{"formula": "amorphous SiO₂ with 4.1 OH/nm²", "case": "MoCl5 adsorbed on a full inhibitor layer of HCOOH (bound by HCOOH + OH* → CHO2* + H2O; 4.1 per nm²), less one molecule per cell,, A = 1.45 nm², P = 10 Pa", "xc": "transition-state theory on rev-vdW-DF2//r2SCAN+rVV10", "remark": "not checked against measurements; one patch of a glass that a learned potential made; the slab has a lower form; with estimated vibrations", "log10 of the equilibrium fractional coverage by the intact molecule, ignoring reactions (400 °C)": -8.0}
{"formula": "pristine Ru(0001)", "case": "HfCl4 adsorbed on a full inhibitor layer of butanoic acid (bound by nPrCOOH → C4H7O2* + ½ H2; 6.3 per nm²), A = 1.57 nm², P = 10 Pa", "xc": "transition-state theory on rev-vdW-DF2//r2SCAN+rVV10", "remark": "not checked against measurements; with estimated vibrations", "log10 of the equilibrium fractional coverage by the intact molecule, ignoring reactions (250 °C)": -10.6}
{"formula": "pristine W(110)", "case": "Hf(NO3)4 adsorbed on a full inhibitor layer of acetylacetone (enol) (bound by Hacac → C5H7O2* + ½ H2; 2.7 per nm²), A = 1.48 nm², P = 10 Pa", "xc": "transition-state theory on r2SCAN+rVV10", "remark": "not checked against measurements; with estimated vibrations", "log10 of the equilibrium fractional coverage by the intact molecule, ignoring reactions (250 °C)": -6.7}
{"formula": "amorphous Si₃N₄ film surface with NH₂ and NH site densities of 4.3 and 4.3 nm⁻², respectively", "case": "tetrakis(dimethylamido)hafnium adsorbed on a full inhibitor layer of butyltrihydroxysilane (bound by Si(nBu)(OH)3 + NH2* → SiC4H11O3* + NH3; 3.4 per nm²), less one molecule per cell,, A = 1.16 nm², P = 10 Pa", "xc": "transition-state theory on HSE06-D3(BJ)//r2SCAN+rVV10", "remark": "not checked against measurements; one patch of a glass that a learned potential made; the reference layer relaxed to a lower form; the slab has a lower form; with estimated vibrations", "log10 of the equilibrium fractional coverage by the intact molecule, ignoring reactions (250 °C)": -3.9}